At the HSE06 on r2SCAN+rVV10 geometries level, Janus monolayer Pb2SSe of SnS type with Pb–S in the top sublayer and Pb–Se in the bottom sublayer (coherent polarization reversal at fixed lattice) (remark: not checked against measurements; not at this method's own saddle) shows a switching energy barrier of 2.00 meV per 4-atom cell.